Computed values

According to r2SCAN meta-GGA, Mo3MnB4 (space group Pmm2) has a site moments (Mn) of 2.64 μB.
According to r2SCAN meta-GGA, CrPd9Sb2 (space group P4/mmm) has a quadrupole coupling size (Sb) of 11.9 MHz and a highest NQR line (Sb) of 3.56 MHz.
According to r2SCAN+rVV10, C13H12Br2N2OZn (space group P-1) has an electrons per atom (filled shells, N 2p) of 3.1, a band centre from the valence band top (filled shells, N 2p) of -5.60 eV, an electrons per atom (filled shells, H 1s) of 0.7, a band centre from the valence band top (filled shells, H 1s) of -5.59 eV, an electrons per atom (filled shells, Zn 3d) of 10 and a band centre from the valence band top (filled shells, Zn 3d) of -5.05 eV.
At the r2SCAN meta-GGA level, PdV4Se8 (space group No. 216) shows a formation energy of -0.79 eV/atom.
According to r2SCAN meta-GGA, Ca2ScAu4Ga3 (space group No. 115) has a unscreened plasma energy of free electrons of 4.04 eV, a least unscreened plasma energy over polarisations of 3.08 eV, a lowest plasmon of 11.42 eV, a plasmonic quality −ε1/ε2 at 633 nm of 0.59, a sunlight absorbed by an opaque piece of 35 % and a daylight through a 10 nm film of 30 %.
At the r2SCAN meta-GGA level, Zr3Nb (space group No. 63) shows a nearest neighbours (Zr–Nb) of 2.96 Å and a nearest neighbours (Zr–Zr) of 3.05 Å.
According to r2SCAN meta-GGA, YScCuIn (space group No. 216) has a states at the Fermi level per eV per atom of its element (Y 4d) of 0.85, a states at the Fermi level per eV per atom of its element (Sc 3d) of 1.11, a states at the Fermi level per eV per atom of its element (Cu 3d) of 0.11, a states at the Fermi level per eV per atom of its element (In 5s) of 0.005 and a states at the Fermi level per eV per atom of its element (In 5p) of 0.12.
According to r2SCAN meta-GGA, Ca4Al (space group No. 72) has a states at the Fermi level of 1.07 per eV per atom.
According to r2SCAN meta-GGA, Y2Fe2B2CN (space group No. 99) has an electrons per atom (filled shells, Y 4d) of 1.7, a band centre from the Fermi level (filled shells, Y 4d) of -3.32 eV, an electrons per atom (filled shells, Fe 3d) of 6.7, a band centre from the Fermi level (filled shells, Fe 3d) of -2.23 eV, an electrons per atom (filled shells, B 2p) of 2.4 and a band centre from the Fermi level (filled shells, B 2p) of -4.12 eV.
According to r2SCAN+U+rVV10, K2VCl4 (space group No. 139) has an electron density of states mass of 2.8 m_e, an effective density of conduction states at 300 K of 1.2e+20 per cm³, a distance to the next conduction band of its spin of 0.22 eV, a hole mass of 7.8 m_e, a hole density of states mass of 9.2 m_e and an effective density of valence states at 300 K of 7e+20 per cm³.
According to r2SCAN+rVV10, Rb2Tc3Se6 (space group No. 15) has an electron density of states mass of 23 m_e, an effective density of conduction states at 300 K of 2.7e+21 per cm³, a distance to the next conduction band of 0.00 eV, a hole mass of 1.7 m_e, a hole density of states mass of 2.6 m_e and an effective density of valence states at 300 K of 1.1e+20 per cm³.
According to r2SCAN meta-GGA, ScAu2Zn (space group No. 123) has a resistivity times mean free path along worst axis of 12.6 ×10⁻¹⁶ Ω m².
According to r2SCAN meta-GGA, La2Pt3ZnGa4 (space group No. 115) has an electrons per atom (filled shells, Zn 3d) of 9.9, a band centre from the Fermi level (filled shells, Zn 3d) of -7.46 eV, an electrons per atom (filled shells, Ga 4s) of 1.2, a band centre from the Fermi level (filled shells, Ga 4s) of -6.63 eV, an electrons per atom (filled shells, Ga 4p) of 2.2 and a band centre from the Fermi level (filled shells, Ga 4p) of -2.99 eV.
At the r2SCAN meta-GGA level, Y2O2Se (yttrium oxyselenide) (space group No. 164) shows a shear modulus of 67.5 GPa, a Young's modulus of 170 GPa, a Poisson ratio of 0.26, a density of 5.54 g/cm³, a hydrostatic bulk modulus of 118 GPa and a universal anisotropy index of 0.10.
At the r2SCAN meta-GGA level, MnPdAu2 (space group No. 119) shows an absorption of a small sphere in water (400 to 700 nm) of 17 μm²/μm³ and an absorption of a small sphere in water (700 to 1350 nm) of 6.6 μm²/μm³.
At the r2SCAN shifted to the HSE06 gap level, Ca2CuO2F2 (space group No. 139) shows a calculated onset above band gap of 1.03 eV, an onset of direct absorption at 10 per μm of 3.55 eV, a direct absorption at 589 nm of 0.00 per μm and an efficiency of an ideal solar cell 0.5 μm thick by direct absorption of 0.7 %.